Compound; System; Method; Remark; Result
centrosymmetric orthorhombic (Pbcn) HfO2 with Ce dopants on 6.25% of the metal sites; in-plane cell vectors of the polar phase's (001) plane scaled by -3% biaxial strain, own orientation of lowest energy, one special quasi-random Hf30Ce2O64 cell; HSE06 on r2SCAN+rVV10 geometries; not checked against measurements; computed band gap (counting any defect levels) 4.29 eV
B-substituted wurtzite Al0.67Sc0.33N (16.7% cation-site substitution); cell relaxed to zero stress, single Al24Sc16B8N48 SQS, lowest-energy polarization inversion path found with no imposed uniformity, 48 f.u.; HSE06 on r2SCAN+rVV10 geometries; -; computed band gap (at the transition state) 3.30 eV
m-ZrO2 (P21/c); in-plane lattice fixed to the polar phase's (011) plane at 0% biaxial strain, most stable orientation of this phase; LDA; not checked against measurements; computed band gap 3.90 eV
brookite TiO2 with 1 Al for Ti and 1 Sb for Ti in 16 formula units; most stable configuration found, fully relaxed cell, P1 symmetry; HSE06 on r2SCAN+rVV10 geometries; "not checked against measurements; the brookite cell's phonons weren't tested"; computed band gap 4.00 eV
rock salt AlN with Lu on 8.33% of the cation sites; stress-free, one quasi-random Al44Lu4N48 cell; HSE06 on r2SCAN+rVV10 geometries; this method missed its lab check; computed band gap (counting any defect levels) 4.35 eV
Ca+V co-substituted rocksalt AlN (cation-site fractions: 8.33% Ca, 4.17% V); no applied stress, one SQS realization with cell contents Al42Ca4V2N48; HSE06 on r2SCAN+rVV10 geometries; this method missed its lab check; computed band gap (counting any defect levels) 1.70 eV
Sc-substituted wurtzite AlN (12.5% cation-site substitution); cell relaxed to zero stress, single Al42Sc6N48 SQS, lowest-energy polarization inversion path found with no imposed uniformity, 48 f.u.; HSE06 on r2SCAN+rVV10 geometries; -; computed band gap (at the transition state) 4.81 eV
wurtzite GaN with Ca on 12.5% of the cation sites and Ti on 12.5% of the cation sites; stress-free, one quasi-random Ga36Ca6Ti6N48 cell; HSE; this method missed its lab check; computed band gap (counting any defect levels) 2.63 eV